compound; symmetry; system; functional; remark; isotropic ²⁹Si hyperfine coupling a [MHz]; axial ²⁹Si hyperfine coupling b (A∥ = a + 2b) [MHz]
diamond cubic Si; Fd-3m; Fᵢ-Au_Si, charge -1, spin 1/2, about Cs symmetry, nucleus: Si with 4 Si at 2.35 to 2.36 Å, 3.79 Å from the atom with the most spin; DD-PBE0 on HSE06 geometries; "sensitive to the k-mesh; the isotropic part lacks core polarization"; -24.1; -3.75